At the HSE06 level, Ca on Al's site next to Hf on Al's site in wurtzite AlN (P63mc) (charge +1, spin 1/2, about C1 symmetry, nucleus: N with 4 Al at 1.85 to 1.90 Å, 2.76 Å from the atom with the most spin) shows an a_iso(¹⁴N) of 4.50 MHz, a nitrogen-14 anisotropic hyperfine parameter (A∥ − a)/2 of 3.79 MHz, an e²Qq/h (¹⁴N) of -0.08 MHz, an integrated spin magnetization in the atom's Voronoi volume of 0.066 electrons, a PAW-sphere s spin population of the atom of 0.003 electrons and a l = 1 component of the spin population in the atom's PAW sphere of 0.049 electrons.